Computed values

Ti4CrCN4 [R3m], substitutional Pb on the Ti site (site 2 of 4), 1/16 substitution / PBEsol / substitution energy 9.44 eV
MgHfAs2 [R3m], (11-20) surface, 9.5 Å slab / r2SCAN / work function 4.49 eV
SrMg2Au [Cmcm], substitutional La on the Sr site, 1/8 substitution / WC (remark: doubtful: it includes the strain energy of another functional's geometry) / substitution energy 0.01 eV
Pb2Sn2SeTe3 [P1], substitutional Sb on the Se site, 1/4 substitution / SevenNet-0 (machine-learned potential) / substitution energy 1.07 eV
Ir2InGa [P4/mmm], (110) surface, 10.5 Å slab / HSE12s+SOC / work function 4.79 eV
SrMgNiGa [R3m], neutral antisite Ga on the Ni sublattice, relative to the pure elements, supercell of 32 atoms / WC (remark: doubtful: it includes the strain energy of another functional's geometry) / E_f -0.60 eV
CrBr2 [P42/mnm] / vdW-DF-cx (remark: doubtful: it includes the strain energy of another functional's geometry) / formation energy per atom -0.86 eV per atom [experiment: CrBr2 (monoclinic, C2/m): formation enthalpy = -302.1 kJ/mol (298 K)]
Pd2AgTe4 [Fd-3m] / PBEsol / DOS near E_F (about ±0.4 eV) 0.573 states/eV per atom
Ti2TaNi2Al5 [P4/mbm], (100) surface, 17.2 Å film / PBEsol / surface energy per unit area 1.78 J m-2
Mg4FePt5Pd4 [Cc], distant dopant pair / EAM (force field) (remark: doubtful: it relaxed to a cell whose proportions differ from the given one's by over 8%) / pairwise interaction energy ΔE_int (positive = repulsive) 0.034 eV
Zn2SiGeAs4 [Ama2] / HSE06 (remark: doubtful: it includes the strain energy of another functional's geometry) / ΔH_mix relative to ZnGeAs2 (Ama2) and ZnSiAs2 (Ama2) -8.153 meV per atom
Ca4Pd2N [I4/mmm], (100) surface, 7.0 Å slab / HSE03 (remark: doubtful: the k-mesh, or the interpolation on it, may be too coarse) / DOS near E_F (about ±0.2 eV) 0.310 states/eV per atom
Y3PTe2 [P-3m1], (10-10) surface, 10.7 Å slab / HSE06 / work function 3.48 eV
LaRu2GeSi [I4mm], (100) surface, 6.3 Å slab / PBEsol / work function 4.14 eV
Ba2Pt3Ga [Pmm2], Ge substituting for Ga, 1 in 4 / r2SCAN / substitution energy 0.01 eV
In3Te2 [R-3m] / HSE06 / theoretical band gap E_g 0.00 eV